Simulation summary

a polar o-phase (Pca21) Hf<sub>0.5</sub>Zr<sub>0.5</sub>O<sub>2</sub> (111) film with 10 layers of metal ions and vacuum on both sides (polar axis c, Hf and Zr in alternate planes, with 4 H2O taken up on each face and 1 × (H⁺ taken off on the positive face and H⁺ added on the negative face) per 45 Å² cell) was studied in PBEsol on r²SCAN+rVV10 geometries (remark: not checked against measurements), where its surface energy per unit area (mean of both faces, relative to the crystal and free H2O at 0 K) equals -0.40 J/m², its relative energy ΔE taking the bulk m-phase (P21/c) and isolated H<sub>2</sub>O at 0 K as zero equals -1.2 meV per cation, its bulk energy of the parent phase with respect to monoclinic P21/c bulk equals 55.2 meV per cation and its ΔE<sub>ads</sub> per cell for H<sub>2</sub>O on the clean film (negative for exothermic adsorption) equals -10.743 eV.